Compound	Space group	Functional	Nearest neighbours (B–O) [Å]	Nearest neighbours (Cu–O) [Å]	Nearest neighbours (Ho–O) [Å]
Ho₂CuB₈O₁₆	Pbam, no. 55	r²SCAN	1.34	1.97	2.27